Computed values

According to HSE06+D3, Nd₂GeI₂ in P-3m1, no. 164 (remark: 4f moments left out) has a net magnetic moment of 0.00 μB per atom.
At the DFT (LDA) level, Pt₂Te₃ in R-3m, no. 166 shows a net magnetic moment of 0.00 μB per atom.
At the r2SCAN+U level, CuBi₂O₄ in P4/ncc, no. 130 shows a net magnetic moment of 0.00 μB per atom.
At the r2SCAN+rVV10 level, MgSb₂ in Immm, no. 71 shows a net magnetic moment of 0.00 μB per atom.
According to DFT-HSE06, HgCuSe₂ in I-42d, no. 122 has a net magnetic moment of 0.10 μB per atom.
According to DFT-r2SCAN, spinel Ga₂ZnO₄ has a net magnetic moment of 0.00 μB per atom.
According to DFT-r2SCAN, PdK₂As₂ in Cmcm, no. 63 has a net magnetic moment of 0.00 μB per atom.
According to optB86b-vdW, Y₈C₃O in R-3m, no. 166 has a net magnetic moment of 0.00 μB per atom.
At the DFT-r2SCAN level, D022 Ni₃Nb shows a net magnetic moment of 0.00 μB per atom.
According to DFT-r2SCAN, IrYGe in Pnma, no. 62 has a net magnetic moment of 0.00 μB per atom.
At the DFT-r2SCAN level, Mg3SiO5 in P63mc shows a net magnetic moment of 0.00 μB per atom.
At the r2SCAN+rVV10 level, RbAgZrS3 in Cmcm shows a net magnetic moment of 0.00 μB per atom.
According to DFT-HSE06, GaZn₂CuSe₄ in I-4, no. 82 has a net magnetic moment of 0.00 μB per atom.
At the r2SCAN+rVV10 level, VBi₃O₇ in P-1, no. 2 shows a net magnetic moment of 0.00 μB per atom.
According to r2SCANh, PbSb2O6-type CaSb₂O₆ has a net magnetic moment of 0.00 μB per atom.
At the r2SCAN+rVV10 level, K₂CN₂ in C2/m, no. 12 shows a net magnetic moment of 0.00 μB per atom.
At the r2SCAN+U level, CuCrTeO6 in Pnn2 shows a net magnetic moment of 0.11 μB per atom.
At the DFT-r2SCAN level, Cu₆Zr₅ in Cmmm, no. 65 (remark: the magnetic order is undecided) shows a net magnetic moment of 0.04 μB per atom.
At the DFT-r2SCAN level, AgBTeS in Cc, no. 9 shows a net magnetic moment of 0.00 μB per atom.
At the DFT-r2SCAN level, TlP in F-43m, no. 216 shows a net magnetic moment of 0.00 μB per atom.
At the DFT-r2SCAN level, Al₅Cu₂Zr in I4/mmm, no. 139 shows a net magnetic moment of 0.00 μB per atom.
According to DFT-r2SCAN, ScTi4N4 in I4/m has a net magnetic moment of 0.00 μB per atom.
At the DFT-r2SCAN level, Nb2Cr2C3 in C2/m shows a net magnetic moment of 0.00 μB per atom.
At the DFT-r2SCAN level, ZnSn3Nb2O9 in Cm shows a net magnetic moment of 0.00 μB per atom.